- In10Sb3PAs6 (P1, no. 1): PET-MAD-S 1.6 (machine-learned potential) volume 29.9 A^3/atom
- CdHgSTe (R3m, no. 160), S-site N, 1 out of 7: DFT (PBEsol) cell length a 4.287 angstrom, unit-cell parameter c 21.59 angstrom, average distance from the dopant site to its 4 nearest neighbors 2.191 angstrom, relative change in mean atomic volume -3.477 %
- In5P4As(11-20) (R3m, no. 160), t_film = 8.5 Å: PBE0+D3(BJ)-ATM E_vac − E_CBM 3.52 eV
- GaBAsSb (R3m, no. 160): DFT (PBEsol) harmonic mean of the directional hole effective masses 0.148 m₀, Voigt–Reuss–Hill shear modulus 57.30 GPa, aggregate Young's modulus Y (VRH) 139.9 GPa, elastic modulus C11 167.2 GPa, elastic modulus C12 42.59 GPa
- CsCl-type TiRu(110), t_film = 10.9 Å: DFT (r2SCAN) (remark: doubtful: it includes the strain energy of another functional's geometry) E_surf 2.83 J/m^2
- Ba4Zr3SnP4Cl4, 2D form: DFT (PBEsol) (remark: doubtful) E_vac − E_F 3.51 eV
- CsRbGeF6(110) (F-43m, no. 216), t_film = 9.5 Å: HSE06@PBE E_vac − E_CBM 1.91 eV
- Cd2SSe(11-20) (R3m, no. 160), t_film = 4.2 Å: PBE+D3(BJ) theoretical direct band gap 2.227 eV